Simulation summary

YRuVO6 [C2] / DFT (r2SCAN) / density 5.25 g/cm³ / energy above competing phases 156 meV/atom / cohesive energy 6.01 eV/atom
lanthanum titanium gold oxide La$_2$TiAu$_4$O$_2$ [Cmcm] / DFT (r2SCAN) / density 10.52 g/cm³ / energy above competing phases 187 meV/atom / cohesive energy 5.14 eV/atom / states at Fermi level 0.48 per eV per atom
intermetallic MoRu$_2$Cu [Fm$\bar{3}$m] / DFT (r2SCAN) / density 10.97 g/cm³ / cohesive energy 5.41 eV/atom / states at Fermi level 1.194 per eV per atom
ScB3S6 [P63/m] / r²SCAN+rVV10 / density 2.08 g/cm³ / energy above competing phases 40 meV/atom / cohesive energy 5.03 eV/atom
Al$_2$NiGeO$_6$ [R3] / r²SCAN+U / density 5.19 g/cm³ / energy above competing phases 42 meV/atom
titanium manganese gold phosphide TiMnAuP [P4/nmm] / r²SCAN+rVV10 / density 9.75 g/cm³ / energy above competing phases 139 meV/atom / cohesive energy 4.65 eV/atom / states at Fermi level 0.49 per eV per atom
intermetallic V$_4$MnFe$_3$ [P4/mmm] / DFT (r2SCAN) / density 7.14 g/cm³ / energy above competing phases 24 meV/atom / cohesive energy 4.60 eV/atom / states at Fermi level 0.43 per eV per atom
BaCo2SnN2 [Cmmm] / DFT (r2SCAN) / density 5.55 g/cm³ / energy above competing phases 289 meV/atom / cohesive energy 4.11 eV/atom / states at Fermi level 0.14 per eV per atom